Calculated properties

Crystal	Functional	Result
Langmuir–Hinshelwood step Al(N(CH3)2)3* + Ta(CH3)3Cl2* → Al(N(CH3)2)3Cl* + Ta(CH3)3Cl* on the Al-terminated Al3Ta(110) slab	rev-vdW-DF2	Ta-Cl bond length in the transition state (breaking bond) 3.24 Å; Al-Cl separation at the saddle point for the nascent bond 2.86 Å; transition-state imaginary-mode wavenumber with immobile slab atoms, sign dropped 105 cm-1; zero-point energy correction to the forward activation energy 0.08 eV
the reaction Ta(NH)Cl5* → Ta(NH)Cl4* + Cl* on N-terminated ε-TaN(10-11)	rev-vdW-DF2	Ta-Cl bond length in the transition state (breaking bond) 3.00 Å; transition-state imaginary-mode wavenumber with immobile slab atoms, sign dropped 72 cm-1; Bader charge on the adsorbate in the transition state (net) -1.73 e; zero-point energy correction to the forward activation energy 0.00 eV